DFT results

Formula & Case & Theory & Remark & Result \\
\hline
aqueous oxidation of the Ge-Ge bond of GeH2(GeH3)-GeH3 (a cluster model of germanium) by H2O2 with F⁻ & microsolvated by 3 additional waters, 1 M etchant with its components preassociated, oxidation in a single step & LC-ωPBE-D3(BJ)/SMD//B3LYP-D4 & this method missed its lab check & Gibbs energy change ΔG for forming the prereaction complex from the separated reactants at 25 °C 18.7 kJ/mol; Gibbs energy of the transition state relative to the separated reactants (2 Ge-O bonds form, Ge-Ge breaks, O-O breaks and 2 H transfers, 25 °C) 200.1 kJ/mol; G_rel of the product complex (25 °C, reference: infinitely separated reactants) -317.2 kJ/mol \\
Si–Ge hydrolysis (cluster: Si(GeH₃)F₂-GeH₃, model for: SiGe, reagent and solvent: water) & pure water, 3 explicit water molecules added, via the associative pathway & LC-ωPBE-D3(BJ)/SMD//B3LYP-D4 & this method missed its lab check & Gibbs energy change ΔG for forming the prereaction complex from the separated reactants at 25 °C 21.9 kJ/mol; ΔG‡(TS1) relative to separated reactants (Si–O formation + 2 H transfers, 25 °C) 49.0 kJ/mol; relative Gibbs energy of intermediate 1 (adduct, 25 °C, separated reactants = 0) 28.1 kJ/mol; Gibbs energy of the Si–Ge cleavage transition state (TS2) at 25 °C measured from the reactants at infinite separation 77.5 kJ/mol; Gibbs free energy of the second intermediate (bond cleaved, new group on the central atom) relative to the separated reactants at 25 °C 59.3 kJ/mol; G_rel of the product complex (25 °C, reference: infinitely separated reactants) -84.6 kJ/mol \\
the aqueous cleavage of the Si-H bond of SiH(SiH3)2-H (a cluster model of silicon) by NH2O⁻ & 3 further explicit waters, etchant at 1 mol/L, associative path & r2SCAN-D4/SMD//B3LYP-D4 & this method missed its lab check & Gibbs energy change ΔG for forming the prereaction complex from the separated reactants at 25 °C 21.9 kJ/mol; Gibbs free energy of the first transition state (Si-O bond formation) relative to the separated reactants at 25 °C 24.0 kJ/mol; Gibbs free energy of the intermediate (adduct) relative to the separated reactants at 25 °C 11.8 kJ/mol; ΔG(separated reactants → TS2) for Si–H bond cleavage with transfer of H at 25 °C 62.0 kJ/mol; G_rel of the product complex (25 °C, reference: infinitely separated reactants) -42.2 kJ/mol \\
aqueous-phase H₃O⁺-promoted hydrolysis of the Si–O linkage in Si(OH)₃-OH & 3 added explicit waters, c(etchant) = 1 mol/L, along the associative path & r2SCAN-D4/SMD//B3LYP-D4 & this method missed its lab check; probably too high, as the hydronium must stay beside the bond & Gibbs energy change ΔG for forming the prereaction complex from the separated reactants at 25 °C 24.5 kJ/mol; G_rel of the Si–O bond-forming, H-transfer transition state TS1 (25 °C, zero at separated reactants) 60.6 kJ/mol; Gibbs free energy of the intermediate (adduct) relative to the separated reactants at 25 °C 64.9 kJ/mol; Gibbs free energy of TS2 (Si–O bond cleavage with H transfer) relative to the separated reactants at 25 °C 59.9 kJ/mol; G_rel of the product complex (25 °C, reference: infinitely separated reactants) 23.5 kJ/mol \\
reaction Si(OSiH₃)(OH)₂-OSiH₃ + HO₂⁻ (aq, Si-O cleavage, anion O-O bond kept, SiO₂ cluster model) & 3 added explicit waters, c(etchant) = 1 mol/L, along the associative path & ωB97M-V/C-PCM//B3LYP-D4 & this method missed its lab check & Gibbs energy change ΔG for forming the prereaction complex from the separated reactants at 25 °C -21.0 kJ/mol; Gibbs free energy of the first transition state (Si-O bond formation) relative to the separated reactants at 25 °C 20.4 kJ/mol; Gibbs free energy of the intermediate (adduct) relative to the separated reactants at 25 °C -7.3 kJ/mol; Gibbs energy of the Si–O cleavage transition state (TS2) at 25 °C measured from the reactants at infinite separation 39.1 kJ/mol; G_rel of the product complex (25 °C, reference: infinitely separated reactants) -1.2 kJ/mol \\
oxidation of the Si–Si bond in the silicon cluster model SiH(SiH₃)(OH)-SiH₃ by HO₂⁻ in aqueous solution & multistep oxidation in 1 M etchant with 3 extra explicit solvent waters & ωB97M-V/SMD//B3LYP-D4 & this method missed its lab check & Gibbs energy change ΔG for forming the prereaction complex from the separated reactants at 25 °C -14.0 kJ/mol; Gibbs free energy of the first transition state (Si-O bond formation) relative to the separated reactants at 25 °C 14.2 kJ/mol; Gibbs free energy of the intermediate (adduct) relative to the separated reactants at 25 °C 1.3 kJ/mol; ΔG‡ of TS2 for Si–O formation with Si–Si cleavage, O–O cleavage and H transfer at 25 °C, measured from the separated reactants 14.8 kJ/mol; G_rel of the product complex (25 °C, reference: infinitely separated reactants) -544.1 kJ/mol \\
the aqueous cleavage of the Ge-N bond of Ge(OH)3-NH2 (a cluster model of the oxidised surface of a nitride of Ge) by HCl & 3 further explicit waters, etchant at 1 mol/L, its parts already together, associative path & LC-ωPBE-D3(BJ)/SMD//B3LYP-D4 & this method missed its lab check & Gibbs energy change ΔG for forming the prereaction complex from the separated reactants at 25 °C -28.9 kJ/mol; Gibbs free energy of the first transition state (Ge-Cl bond formation) relative to the separated reactants at 25 °C -15.6 kJ/mol; Gibbs free energy of the intermediate (adduct) relative to the separated reactants at 25 °C -35.8 kJ/mol; Gibbs energy of the Ge–N cleavage transition state (TS2) at 25 °C measured from the reactants at infinite separation -2.8 kJ/mol; G_rel of the product complex (25 °C, reference: infinitely separated reactants) -45.8 kJ/mol \\
hydrolytic Si–N scission by liquid H2O in a Si(OH)₃-NH₂ cluster representing silicon nitride & no further explicit waters, etchant at 1 mol/L, associative path & LC-ωPBE-D3(BJ)/SMD//B3LYP-D4 & this method missed its lab check & Gibbs energy change ΔG for forming the prereaction complex from the separated reactants at 25 °C 8.5 kJ/mol; G_rel of the Si–O bond-forming, H-transfer transition state TS1 (25 °C, zero at separated reactants) 89.7 kJ/mol; Gibbs free energy of the intermediate (adduct) relative to the separated reactants at 25 °C -11.4 kJ/mol; Gibbs energy of the Si–N cleavage transition state (TS2) at 25 °C measured from the reactants at infinite separation 3.9 kJ/mol; G_rel of the product complex (25 °C, reference: infinitely separated reactants) -38.0 kJ/mol \\
aqueous cleavage of the Si-O bond of SiF-O at a corner of the cage Si4O6, whose other corners bear H (a cluster model of SiO2) by H3PO4 & 3 added explicit waters, c(etchant) = 1 mol/L, along the associative path & LC-ωPBE-D3(BJ)/SMD//B3LYP-D4 & this method missed its lab check & Gibbs energy change ΔG for forming the prereaction complex from the separated reactants at 25 °C 29.5 kJ/mol; Gibbs free energy of the first transition state (Si-O bond formation) relative to the separated reactants at 25 °C 36.7 kJ/mol; relative Gibbs energy of intermediate 1 (adduct, 25 °C, separated reactants = 0) 21.4 kJ/mol; ΔG of TS2 vs. separated reactants (Si–O formation, 25 °C) 30.0 kJ/mol; ΔG of the second intermediate vs. separated reactants (adduct, 25 °C) 6.3 kJ/mol; free energy of adduct intermediate IM3 with respect to the isolated reactants at 25 °C 15.2 kJ/mol \\
reaction in which HF₂⁻, accompanied by NH₄⁺, splits the Si–N bond of the silicon nitride model fragment Si(NHSiH₃)₂(OH)-NHSiH₃ in an aqueous medium & extra explicit H2O: 3, etchant: 1 mol/L, preassociated, mechanism: associative & PBE0-D3(BJ)/SMD//B3LYP-D4 & this method missed its lab check & Gibbs energy change ΔG for forming the prereaction complex from the separated reactants at 25 °C 29.5 kJ/mol; Gibbs free energy of the first transition state (Si-F bond formation) relative to the separated reactants at 25 °C 59.4 kJ/mol; Gibbs free energy of the intermediate (adduct) relative to the separated reactants at 25 °C 7.7 kJ/mol; Gibbs energy of the Si–N cleavage transition state (TS2) at 25 °C measured from the reactants at infinite separation 17.4 kJ/mol; G_rel of the product complex (25 °C, reference: infinitely separated reactants) -24.2 kJ/mol \\
the aqueous cleavage of the Si-Si bond of SiH(OSiH3)2-SiH3 (a cluster model of silicon's native oxide) by F⁻ & 3 further explicit waters, etchant at 1 mol/L, associative path & DLPNO-CCSD(T)/CBS//B3LYP-D4 plus ωB97M-V/SMD solvation & this method missed its lab check & Gibbs energy change ΔG for forming the prereaction complex from the separated reactants at 25 °C 39.4 kJ/mol; Gibbs free energy of the first transition state (Si-F bond formation) relative to the separated reactants at 25 °C 50.1 kJ/mol; relative Gibbs energy of intermediate 1 (adduct, 25 °C, separated reactants = 0) 30.4 kJ/mol; Gibbs free energy of the second intermediate (bond cleaved, new group on the central atom) relative to the separated reactants at 25 °C 45.8 kJ/mol; Gibbs energy ΔG of transition state 3 (silicon–oxygen bond formation) at 25 °C with respect to the reactants at infinite separation 63.1 kJ/mol; relative Gibbs energy of IM3 at 25 °C (bond broken, new group bound to the center, separated reactants = 0) 61.3 kJ/mol \\
cleavage of the Si-Si bond in the Si model cluster Si(SiH₃)₂(OH)-SiH₃ by HO₂⁻ in aqueous solution with retention of the anion's O-O bond & 3 added explicit waters, c(etchant) = 1 mol/L, along the associative path & PBE0-D3(BJ)/SMD//B3LYP-D4 & this method missed its lab check & Gibbs energy change ΔG for forming the prereaction complex from the separated reactants at 25 °C -19.3 kJ/mol; Gibbs free energy of the first transition state (Si-O bond formation) relative to the separated reactants at 25 °C 24.1 kJ/mol; relative Gibbs energy of intermediate 1 (adduct, 25 °C, separated reactants = 0) 7.3 kJ/mol; ΔG(TS2, Si–Si cleavage) vs. separated reactants at 25 °C 42.4 kJ/mol; Gibbs free energy of the second intermediate (bond cleaved, new group on the central atom) relative to the separated reactants at 25 °C 23.7 kJ/mol; free energy of the third activated complex (H transfer) relative to the sum of the individual reactant free energies at 25 °C 23.1 kJ/mol \\
Si-N bond-breaking reaction in wet etching of silicon nitride by aqueous HF plus H₃O⁺ (cluster model SiF₃-NHSiH₃) & extra explicit H2O: 3, etchant: 1 mol/L, preassociated, mechanism: associative & PBE0-D3(BJ)/SMD//B3LYP-D4 & this method missed its lab check & Gibbs energy change ΔG for forming the prereaction complex from the separated reactants at 25 °C 24.1 kJ/mol; relative Gibbs energy of intermediate 1 (adduct, 25 °C, separated reactants = 0) 27.6 kJ/mol; ΔG of the second intermediate vs. separated reactants (adduct, 25 °C) -22.2 kJ/mol \\
Ge–O bond-breaking reaction in acid hydrolysis of SiGe oxide with H₃O⁺(aq), modeled by the Ge(OH)₂F-OSiH₃ cluster & 3 added explicit waters, c(etchant) = 1 mol/L, along the associative path & r2SCAN-D4/SMD//B3LYP-D4 & this method missed its lab check; probably too high, as the hydronium must stay beside the bond & Gibbs energy change ΔG for forming the prereaction complex from the separated reactants at 25 °C 25.5 kJ/mol; Gibbs free energy of the first transition state (Ge-O bond formation) relative to the separated reactants at 25 °C 41.6 kJ/mol; relative Gibbs energy of intermediate 1 (adduct, 25 °C, separated reactants = 0) 23.7 kJ/mol; free energy of the second transition state (2 hydrogen transfers) with respect to the isolated reactants at 25 °C 35.8 kJ/mol; ΔG of the second intermediate vs. separated reactants (adduct, 25 °C) 39.1 kJ/mol; G_rel of the 3rd TS (Ge-O bond-breaking step, T = 25 °C, zero at isolated reactants) 47.7 kJ/mol \\
aqueous-phase Si–N bond scission by HF + H₃O⁺ in the SiCN model cluster Si(CH₃)(NH₂)₂-NHSiH₃ & extra explicit H2O: 3, etchant: 1 mol/L, preassociated, mechanism: associative & LC-ωPBE-D3(BJ)/SMD//B3LYP-D4 & this method missed its lab check & Gibbs energy change ΔG for forming the prereaction complex from the separated reactants at 25 °C -41.4 kJ/mol; Gibbs free energy of the first transition state (Si-F bond formation) relative to the separated reactants at 25 °C -28.2 kJ/mol; relative Gibbs energy of intermediate 1 (adduct, 25 °C, separated reactants = 0) -102.6 kJ/mol; ΔG of the second intermediate vs. separated reactants (adduct, 25 °C) -53.5 kJ/mol; free energy of adduct intermediate IM3 with respect to the isolated reactants at 25 °C -85.4 kJ/mol; G_rel of the product complex (25 °C, reference: infinitely separated reactants) -139.7 kJ/mol \\
H₃PO₄-promoted aqueous-phase hydrolysis of the Si-O linkage in the Si(OH)₂F-OSiH₃ cluster representing SiO₂ & 3 added explicit waters, c(etchant) = 1 mol/L, along the associative path & r2SCAN-D4/SMD//B3LYP-D4 & this method missed its lab check & Gibbs energy change ΔG for forming the prereaction complex from the separated reactants at 25 °C 15.1 kJ/mol; Gibbs free energy of the first transition state (Si-O bond formation) relative to the separated reactants at 25 °C 47.9 kJ/mol; relative Gibbs energy of intermediate 1 (adduct, 25 °C, separated reactants = 0) 42.4 kJ/mol; Gibbs energy ΔG of transition state 2 (transfer of hydrogen) relative to the infinitely separated reactants at 25 °C 36.4 kJ/mol; ΔG of the second intermediate vs. separated reactants (adduct, 25 °C) 39.2 kJ/mol; free energy of the third activated complex (H transfer) relative to the sum of the individual reactant free energies at 25 °C 39.1 kJ/mol \\